DFT results

DFT (r2SCAN) run on Y3Pd12Ag (space group P4/mmm) finished: states at the Fermi level = 0.66 per eV per atom
DFT (r2SCAN) run on Sr3Sc2Si3O12 (space group Ia-3d) finished: electron density of states mass = 0.83 m_e, effective density of conduction states at 300 K = 1.9e+19 per cm³, distance to the next conduction band = 0.71 eV, hole mass = 4.6 m_e, hole density of states mass = 7.0 m_e, effective density of valence states at 300 K = 4.6e+20 per cm³
DFT (r2SCAN) run on LaInSnGe (space group Pmmm) finished: electrons per atom (filled shells, La 5d) = 2.4, band centre from the Fermi level (filled shells, La 5d) = -2.75 eV, electrons per atom (filled shells, La 4f) = 0.2, band centre from the Fermi level (filled shells, La 4f) = -1.23 eV, electrons per atom (filled shells, In 5s) = 1.2, band centre from the Fermi level (filled shells, In 5s) = -5.21 eV
r²SCAN+U run on MgMnO3 (space group R-3) finished: hole mass (in the ab plane) = 3.0 m_e, hole mass (along c) = 5.8 m_e